Computed values

A Ga atom (neighbours O at 1.84, 1.85, 1.89 and 1.94 Å; nearest metal Zn at 3.00 Å; 4.5 Å from the defect) at an O vacancy holding one H (charge 0; as H on metal; the missing O was bonded to 1 Ga and 3 Zn; nearest metals Zn at 1.9 Å, Zn at 2.1 Å, Ga at 2.1 Å, Zn at 3.0 Å and Ga at 3.3 Å) in non-crystalline Ga-Zn oxide of metal composition Ga:Zn = 1:1 was studied in HSE06 on r2SCAN geometries (remark: not checked against measurements; a learned potential made the glass; the structure isn't a minimum in HSE06; it may ionize in a larger cell; this method's Ga and In couplings were 30 to 70% too small in two measured radicals; the isotropic part lacks core polarization; this form is never the stable one in HSE06), where its isotropic average Tr(A)/3 of the ⁶⁹Ga hyperfine tensor equals 138 MHz, its ⁶⁹Ga hyperfine tensor eigenvalue closest to zero equals 138 MHz, its ⁶⁹Ga hyperfine principal value (intermediate in magnitude) equals 138 MHz and its largest-magnitude ⁶⁹Ga A-tensor principal component equals 140 MHz.
Within ωB97M-V/SMD//B3LYP-D4, the wet-etch step in which aqueous F⁻ breaks the Nb-N bond of NbO(OH)2-NHNbO(OH)2 (a surface cluster model of surface-oxidized niobium nitride) (plus 3 explicit H2O, etchant conc. 1 M, route beginning with attachment of the incoming group to the metal) (remark: this method missed its lab check; the change with temperature is unreliable; the metal has fewer neighbors than in many solids, so may react far more easily than its film; the metal may hold too few waters; ωB97M-V's barriers on metals are below measured ones; forms with a further bridge, which can be much lower, were left out) is found to have an effective activation Gibbs energy at 80 °C (maximum rise above the lowest preceding minimum, reactants included) of 24.0 kJ mol⁻¹ and a log10 of the per-bond transition state theory rate in s⁻¹ at 80 °C in 1 M etchant of 9.3.
Within PBEsol on HSE06 geometries, $\mathrm{C_{O}}$–$\mathrm{F_{O}}$ in HfO$_{2}$ (hafnium dioxide) (Pca2$_{1}$) (charge 0, spin 1/2, on the O site with 3 Hf at a mean 2.10 Å and the O site with 4 Hf at a mean 2.18 Å, about C1 symmetry, nucleus: F with 3 Hf at 2.19 to 2.29 Å and 1 O at 2.44 Å, part of the defect, 2.79 Å from the atom with the most spin) (remark: this charge is never the stable one; the electron may be partly the host's own) is found to have a net spin within the atom's Voronoi cell of 0.001 electrons.
Within ωB97M-V//r2SCAN+rVV10 with a CCSD(T) cluster correction, the etch step (*O)2Si(OH)2 + HF(g) + NH3(g) → (*O)SiF(OH)2 + *OH + NH3(g) (HF breaking the Si-O back bond, with NH3 as the proton's relay) on amorphous SiO$_{2}$ with an OH coverage of 4.1 nm⁻² (Si site with initial Si–O bond lengths of 1.60, 1.63, 1.64 and 1.64 Å, cell area 1.45 nm²) (remark: not checked against measurements; a better way to the gas may need less; one patch of a glass that a learned potential made; one site of one small amorphous model; the surface is metastable, as it has a lower form) is found to have a desorption energy (E$_{des}$) of the gas-phase product of 0.66 eV.
Within HSE06-D3(BJ)//r2SCAN+rVV10 with a CCSD(T) cluster correction, the etch step (*Si)Si(OH)3 + H2O(g) + H2O(g) → *SiH + H2O(g) + Si(OH)4(g) (H2O breaking the last Si-Si back bond, with a second H2O as the proton's relay; once the site has reacted with 2 H2O) on slab of Si(110) whose top-layer atoms are each capped with one H (simulation box with 1.25 nm² in-plane area) (remark: not checked against measurements) is found to have an energy change on co-adsorbing the two unreacted molecules (negative means bound) of -0.90 eV.
the gas-phase dissociation Si(OMe)3(dmp)⁺ → Si(OMe)2(dmp)⁺ + OCH3 (dmp: 3-dimethylaminopropyl) was studied in ωB97M-V//ωB97X-D3(BJ) (remark: not checked against measurements), where its fragmentation energy at 0 K equals 1.46 eV.
Pd_Si in RhSi(011) (MnP type, Si termination, depth 2.6 Å) (lattice constants ordered b < a < c) was studied in rev-vdW-DF2, where its signed vertical distance of Pd above the clean slab's top atoms equals -2.28 Å, its deviation of the palladium atom from the regular lattice position equals 0.30 Å, its distance between Pd and the closest Si atom equals 2.49 Å, its distance between Pd and the closest Rh atom equals 2.62 Å, its partial charge on Pd from Bader analysis equals -0.33 e and its largest atomic displacement in the host lattice equals 0.55 Å.
$\mathrm{S_{C}}$–$\mathrm{F_{i}}$ in 4H-carborundum (4H polytype, +1 charge state, C site with 4 Si neighbors at 1.88–1.90 Å) was studied in DFT (r2SCAN), where its avg. Bader charge (3 C sites, 3.5 Å from defect center) equals -2.72 e, its avg. Bader charge (2 C sites, 3.9 Å from defect center) equals -2.72 e and its Bader charge on a single C atom at 4.1 Å from the defect centre equals -2.74 e.
Within r2SCAN ΔSCF on HSE06 geometries, an O atom (bonded to 3 Al at 1.78 to 1.84 Å; 4.6 Å from the defect's centre; 3.6 Å into the amorphous Al2O3 from the other interface) at an O vacancy (charge +2; 5.4 Å into the amorphous Al2O3 from the interface) in a stack of a-Al$_{2}$O$_{3}$/(-201) β-Ga$_{2}$O$_{3}$ heterostructure (remark: atoms' shifts narrowly missed their lab check; one small model of the interface; the glass has partly ordered; includes a wider rearrangement of the stack; atoms move off their sites) is found to have a defect-induced shift in the O 1s binding energy of the same atom of 1.38 eV.
A Si atom (bonded to 1 H at 1.51 Å, 1 O at 1.67 Å and 2 Si at 2.34 to 2.37 Å; bonded to the added H; 0.5 Å into the Si from the interface) at an O vacancy with added 2 H (charge 0; at the interface) in a stack of HfO$_{2}$/Si(001) was studied in PBEsol ΔSCF on HSE06 geometries (remark: atoms' shifts narrowly missed their lab check; one small model of the interface; the frozen core made Si's shifts 12% too large in test molecules), where its defect-induced shift in the Si 2p binding energy of the same atom equals -0.59 eV, its initial-state part of the defect-induced Si 2p BE shift (same atom, with vs. without the defect) equals -0.43 eV and its core-hole screening contribution to the Si 2p shift with respect to the same atom in the absence of the defect equals -0.16 eV.
Within r2SCAN molecular dynamics, the recoil ejection of Ge from the surface of H-passivated 2×1 Ge(100) surface with each dimer atom capped by a single H (Ge given 10.96 eV along the outward surface normal, 4 Ge-Ge bonds to the rest of the surface, Δz = 2.72 Å below the highest atom, 1.28 nm² cell, 0 K, single run) is found to have an increase in potential energy at t = 90.62 fs of 6.47 eV, an increase in potential energy at t = 108.22 fs of 7.31 eV, an increase in potential energy at t = 130.22 fs of 8.17 eV, an increase in potential energy at t = 154.42 fs of 8.53 eV, an increase in potential energy at t = 185.22 fs of 8.84 eV and an increase in potential energy at t = 222.62 fs of 9.41 eV.
$\mathrm{Ca_{Al}}$–$\mathrm{F_{O}}$ in alpha-aluminium oxide (R-3c) (charge +1, spin 1/2, about C1 symmetry, nucleus: Ca with 5 O at 2.07 to 2.30 Å and 1 F at 2.10 Å, part of the defect, 4.06 Å from the atom with the most spin) was studied in PBEsol on HSE06 geometries, where its net spin within the atom's Voronoi cell equals 0.014 electrons.
An O atom (bonded to 2 In and 1 Ga; 3.69 Å from the defect) at an O vacancy with one H 2.4 Å away (charge -1; as H on metal; the missing O was bonded to 1 In, 1 Ga and 2 Zn; the metals nearest to the vacant site are In at 1.7 Å, In at 1.9 Å, Ga at 2.5 Å, In at 2.5 Å and In at 3.4 Å) in a-In–Ga–Zn–O with cation ratio In:Ga:Zn = 3:2:1 was studied in HSE06 on r2SCAN geometries (remark: such values missed their lab check; a learned potential made the glass; it may ionize in a larger cell; metals trap two of the electrons, and in HSE06 such forms are almost never as stable as charge +1), where its ¹⁷O QCC (C_Q) equals 3.59 MHz.
Within CCSD(T)//ωB97X-D3(BJ), the gas-phase dissociative electron attachment e⁻ + IrH(chd) → Ir(chd) + H⁻ (chd: 1,3-cyclohexadiene) (remark: not checked against measurements; some of this molecule's thresholds have a large triples correction) is found to have a 0 K thermochemical threshold energy of 3.03 eV.
Mn-doped SiGe (F-43m, 6.25% of Ge sites substituted, 1.5×10²¹ cm⁻³) (ordered alloy, periodic dopants in charge state q = 0, undoped lattice parameters from r2SCAN, w/o SOC) was studied in DFT (r2SCAN) (remark: not checked against measurements; its carriers are neither clearly free nor bound), where its undoped-host L-valley offset E$_{L}$ − E$_{c}$ equals 0.421 eV.
$\mathrm{Cd_{Ta}}$ in Aurivillius-phase strontium bismuth tantalum oxide (Cmc2$_{1}$) was studied in DFT (r2SCAN) (remark: this charge state isn't settled), where its closest cadmium–oxygen distance, charge state +3 equals 2.10 Å and its Cd dopant offset from the lattice site at q = +3 equals 0.14 Å.